Computed values

We ran r2SCANh on Sr₃N₂ [Ia-3] and found that its energy of formation is -0.63 eV/atom. As measured, Sr3N2 (phase not stated) has a formation enthalpy of -394 kJ/mol (298 K).